{"compound": "Ge₅Si₉", "space_group": "C2", "method": "PET-MAD-S 1.6 (machine-learned potential)", "bulk modulus B [GPa]": 81}
{"compound": "Fe₃Ni₂", "space_group": "C2/m", "measured": "Fe0.60Ni0.40 (alloy, Fm-3m): bulk modulus = 129 GPa (paramagnetic-state modulus)", "method": "MACE-MPA-0 (machine-learned potential)", "bulk modulus B [GPa]": 183}
{"compound": "Nb₃As₃IBr₂", "space_group": "Cm", "method": "MACE-MPA-0 (machine-learned potential)", "bulk modulus B [GPa]": 14}
{"compound": "SnSi₃", "space_group": "P3m1", "method": "MACE-MPA-0 (machine-learned potential)", "bulk modulus B [GPa]": 70}